First-principles data

optB88-vdW//rev-vdW-DF2 run on dissociation of adsorbed HF into F* and H* on Rh(111) at a F precoverage of 13.9 nm⁻², 1.01 nm² cell (remark: not checked against measurements; an adsorbed state may be short-lived; an adsorbed atom has sunk below the surface; the products may have a lower form, or attract) finished: energy of reaction with all species adsorbed separately = 2.26 eV
r2SCAN+rVV10 run on otherwise H-passivated Si(001)-2×1 surface, reaction Si2H5* → SiH* + SiH4(g) (elimination from an adsorbed fragment; the group's SiH3 leaves with one of its own H atoms) at the two atoms of one dimer (Si-Si2H5 and Si-H), 2.36 nm² cell (remark: not checked against measurements) finished: ΔE to the non-interacting products (reaction energy) = 2.06 eV, ΔEr to the adsorbed product state, prior to desorption = 1.83 eV, energy cost of desorbing the gaseous product from the surface = 0.23 eV
rev-vdW-DF2//r2SCAN+rVV10 run on Si0.5Ge0.5(100)-(2×1), with one F on each dimer atom, etch step (*Ge)2(*GeF)SiF + H(g) → (*Ge)(*GeF)SiHF + *Ge• (H• breaking the Si-Ge back bond, from the Si side), at a site with one Si that starts bonded to F at 1.59, Ge at 2.38, Ge at 2.38 and Ge at 2.46 Å, whose 2.38 Å bond breaks, 1.22 nm² cell (remark: not checked against measurements; one random arrangement of the alloy) finished: product energy relative to the separated reactants = -1.47 eV, E(product) − E(separated reactants) at the best site found = -1.54 eV
rev-vdW-DF2 run on the reaction Ti(C2H4)Br3* → TiBr3* + C2H4* on Al-terminated Al3Ti(110) (remark: this method puts whole depositions too far uphill; the program warned about an electronic state) finished: energy of reaction with all species adsorbed separately = 0.41 eV
rev-vdW-DF2 on r2SCAN+rVV10 geometries run on amorphous hydrogenated silicon carbide (a-SiC:H) containing 42 at.% hydrogen (Si40C44H60 model), reaction Si-H + HCl → Si-Cl + H2 of one molecule with one Si-H bond, mean over 3 typical bonds (remark: the same calculation in r2SCAN+rVV10 missed its lab check on reaction energies; the glass is a bond-switching model) finished: overall reaction energy from the separated molecule and glass to the reacted glass and gaseous by-product (negative if exothermic) = -0.31 eV
rev-vdW-DF2//r2SCAN+rVV10 run on OH-terminated amorphous Al2O3 (7.2 OH nm⁻²), reaction O-H* + SiH4 → O-SiH3* + H2, 1.11 nm² cell (remark: not checked against measurements; one patch of a glass that a learned potential made; other bonds change too; the slab has a lower form) finished: reaction energy from the separated reactants to the adsorbed products = -0.64 eV, net reaction energy with reactants and products at infinite separation = -0.54 eV, reaction energy for desorption of the gaseous product = 0.10 eV
r2SCAN+rVV10//rev-vdW-DF2 run on the reaction Mo(OH)Cl2* → MoCl2* + OH* on Mo/N-terminated β-Mo2N(001) (remark: this method puts whole depositions too far uphill) finished: energy of reaction with all species adsorbed separately = 0.29 eV
HSE06-D3(BJ)//r2SCAN+rVV10 run on bare amorphous InGaZnO4, reaction Hf(NMe2)3* → Hf(NMe2)2* + NMe2* (further dissociation; following Hf(NMe2)4 → Hf(NMe2)3* + NMe2*; the grafted Hf is bonded to two O of the surface), 1.16 nm² cell (remark: not checked against measurements; one patch of a glass that a learned potential made; other bonds change too; the initial surface has a lower form) finished: energy of the products relative to the reactants = 0.14 eV
RPBE//rev-vdW-DF2 run on C2H5* -> C2H4* + H* on RhSi(011) with the MnP structure, Si-terminated, in the b < a < c setting (remark: not checked against measurements) finished: energy of reaction with all species adsorbed separately = 0.63 eV
optB88-vdW//r2SCAN+rVV10 run on AlN(0001) with 3/4 ML NH2 and 1/4 ML NH3 on the top-layer Al atoms, reaction N-H* + Hf(OiPr)4 → N-Hf(OiPr)3* + iPrOH (Hf(OiPr)4 = tetraisopropoxohafnium), 1.00 nm² cell (remark: not checked against measurements; the polar slab has an unscreened field) finished: reaction energy from the separated reactants to the adsorbed products = -1.83 eV, net reaction energy with reactants and products at infinite separation = -1.25 eV, reaction energy for desorption of the gaseous product = 0.57 eV
optB88-vdW//r2SCAN+rVV10 run on bare Mo(110), reaction C4H10O3P* → C4H9* + HO3P* at a full inhibitor layer of butylphosphonic acid (bound by BuPO3H2 → PC4H10O3* + ½ H2; 5.9 per nm²), 1.54 nm² cell (remark: r2SCAN+rVV10 missed its lab check on layers' densities and losses; a structure isn't fully relaxed; other bonds change too; the products may lie far above their lowest places) finished: reaction energy before product desorption = 4.88 eV
r2SCAN+rVV10//rev-vdW-DF2 run on the reaction Sc(CH3CH(CH2)CH3)Cl2* → ScCl2* + CH3CH(CH2)CH3* on Al/Sc-terminated Al3Sc(111) (remark: this method puts whole depositions too far uphill) finished: energy of reaction with all species adsorbed separately = 0.12 eV
optB88-vdW//r2SCAN+rVV10 run on amorphous Si3N4 with 4.3 NH2 and 4.3 NH per nm², reaction N-H* + SiMe2(C2H4CF3)(NMe2) → N-SiMe2(C2H4CF3)* + HNMe2 (SiMe2(C2H4CF3)(NMe2) = (dimethylamino)dimethyl(3,3,3-trifluoropropyl)silane), 1.16 nm² cell (remark: not checked against measurements; its edge-sharing tetrahedra may be unusually reactive; one patch of a glass that a learned potential made; the slab has a lower form) finished: reaction energy from the separated reactants to the adsorbed products = -1.15 eV, net reaction energy with reactants and products at infinite separation = -0.68 eV, reaction energy for desorption of the gaseous product = 0.47 eV
r2SCAN+rVV10 run on amorphous HfO2 with 6.7 OH per nm², reaction SiMe3(NMe2) → SiMe3* + NMe2* (with further changes of bonds; SiMe3(NMe2) = (dimethylamino)trimethylsilane), 1.19 nm² cell (remark: not checked against measurements; one patch of a glass that a learned potential made; other bonds change too) finished: ΔE_rxn (separated reactants → adsorbed products, surface annealed) = -1.41 eV
RPBE//r2SCAN+rVV10 run on otherwise adsorbate-free InP(001) in the 2×4 mixed-dimer structure, reaction C2H5* + H* → C2H6(g) (recombinative desorption) at the two atoms of one dimer (In-C2H5 and P-H), 2.77 nm² cell (remark: not checked against measurements; the surface rearranged as it relaxed) finished: ΔE to the non-interacting products (reaction energy) = -0.49 eV, ΔEr to the adsorbed product state, prior to desorption = -0.39 eV, energy cost of desorbing the gaseous product from the surface = -0.10 eV
r2SCAN+rVV10//rev-vdW-DF2 run on the reaction CH3NH* → CH3* + NH* on Al/Rh-terminated RhAl(110) (remark: not checked against measurements) finished: energy of reaction with all species adsorbed separately = -0.28 eV
rev-vdW-DF2 run on dissociation of adsorbed Ta(CH3)2 into adsorbed Ta(CH3) and CH3 on the Al-terminated Al3Ta(110) surface (remark: this method puts whole depositions too far uphill) finished: energy of reaction with all species adsorbed separately = 0.53 eV
r2SCAN+rVV10//rev-vdW-DF2 run on Ta(CH3O)3(NH3)(ads) → Ta(CH3O)3(ads) + NH3(ads) on ε-TaN(10-11) (N termination) (remark: this method puts whole depositions too far uphill) finished: energy of reaction with all species adsorbed separately = -0.74 eV
r2SCAN+rVV10//rev-vdW-DF2 run on reaction IrCp(CO)2* + O* → IrCp(CO)* + CO2* on Ir(211) (remark: this method puts whole depositions too far uphill; a pose with a barely broken bond is lower) finished: energy of reaction with all species adsorbed separately = 0.54 eV
rev-vdW-DF2 run on CH3C(C)CH2_ad → CH3C(C)CH_ad + H_ad on Al-terminated γ-TiAl (110) (remark: not checked against measurements) finished: energy of reaction with all species adsorbed separately = -0.42 eV
ωB97M-V//r2SCAN+rVV10 run on amorphous SiO2 with 4.1 OH per nm², reaction [C4H9O3P]H* + Ru(EtCp)2 → [C4H9O3P]Ru(EtCp)* + EtCpH (Ru(EtCp)2 = bis(ethylcyclopentadienyl)ruthenium) at a full inhibitor layer of butylphosphonic acid (bound by BuPO3H2 + OH* → PC4H10O3* + H2O; 3.4 per nm²), 1.45 nm² cell (remark: not checked against measurements; one patch of a glass that a learned potential made; the slab has a lower form) finished: reaction energy from the separated reactants to the adsorbed products = 0.75 eV
r2SCAN+rVV10//rev-vdW-DF2 run on formation of Al(CH3CH(CH2)CH3)2* and CH3CH(CH2)CH3* from Al(CH3CH(CH2)CH3)3* on the IrAl(110) slab with both Al and Ir in the terminating layer (remark: this method puts whole depositions too far uphill) finished: energy of reaction with all species adsorbed separately = -1.13 eV
RPBE//rev-vdW-DF2 run on decomposition of surface-bound C2H2 to surface-bound CHC and hydrogen adatom on Co(0001) (remark: not checked against measurements) finished: energy of reaction with all species adsorbed separately = 0.34 eV
r2SCAN+rVV10 run on disordered RuO2 adlayer on Ru(0001) with surface OH coverage of 3.8 per nm² (model of native RuOx on Ru), reaction MoOCl4 → MoOCl3* + Cl*, 1.57 nm² cell (remark: not checked against measurements; one patch of a glass that a learned potential made) finished: ΔE_rxn (separated reactants → adsorbed products, surface annealed) = -2.16 eV
HSE06-D3(BJ)//r2SCAN+rVV10 run on amorphous TiO2 with 4.1 OH per nm², reaction O-H* + MoO2Cl2 → O-MoO2Cl* + HCl at a full inhibitor layer of 3-hexyne (bound by hexyne + H* → C6H11*; 2.7 per nm²), less one molecule per cell,, 1.46 nm² cell (remark: not checked against measurements; one patch of a glass that a learned potential made) finished: reaction energy from the separated reactants to the adsorbed products = -1.10 eV
rev-vdW-DF2//r2SCAN+rVV10 run on clean C54-TiSi2(001), reaction Hf(NMe2)4 → C8H23HfN4* + H* (by C-H scission; Hf(NMe2)4 = tetrakis(dimethylamido)hafnium) at a full inhibitor layer of butanal (bound by butanal → C4H7O* + H*; 3.8 per nm²), 1.57 nm² cell (remark: not checked against measurements; a product has no bond to the surface, and might desorb; the inhibitors move aside, over an unknown barrier; the slab has a lower form) finished: reaction energy from the separated reactants to the adsorbed products = 0.14 eV
RPBE//rev-vdW-DF2 run on elementary step CHOH* + * → HCO* + H* on NiSi2(111) with Si termination (remark: not checked against measurements) finished: energy of reaction with all species adsorbed separately = -0.44 eV
rev-vdW-DF2 run on dissociation of adsorbed AlH(CH3)Cl into adsorbed AlHCl and CH3 on the Al-terminated RuAl(100) surface (remark: this method puts whole depositions too far uphill) finished: energy of reaction with all species adsorbed separately = 0.54 eV
RPBE//r2SCAN+rVV10 run on 4H-SiC(0001) that is otherwise covered with H, reaction SiCl2(g) → SiCl2* (addition to dangling bonds; one Si atom bonds to the bare site) at a bare Si atom, a neighbouring Si bears H, 0.98 nm² cell (remark: not checked against measurements) finished: reaction energy from separated reactants to product = -0.71 eV
rev-vdW-DF2 on r2SCAN+rVV10 geometries run on glassy Si2N2O, reaction Si-O + H2O → Si-OH + H-O of one molecule with one Si-O bond, at one 1.64 Å bond picked as typical, with the attacked Si bonded to 1 O and 3 N, and the leaving O to 2 Si at an angle of 114° to the bond (remark: the same calculation in r2SCAN+rVV10 missed its lab check on reaction energies; a learned potential made the glass; other bonds change too; the attacked bond doesn't fully break) finished: ΔE_rxn (vs. free molecule + empty glass, negative = favourable) = 1.23 eV
RPBE//rev-vdW-DF2 run on reaction Ru(cod)(CO)3* + O* → Ru(cod)(CO)2* + CO2* on Ru(0001), cod: 1,5-cyclooctadiene (remark: this method puts whole depositions too far uphill; a ligand is bound by another atom than usual) finished: energy of reaction with all species adsorbed separately = 0.70 eV
rev-vdW-DF2 run on HI* + O* → OH* + I* on NiAl (110), mixed Al–Ni terminated surface (remark: not checked against measurements) finished: energy of reaction with all species adsorbed separately = -1.18 eV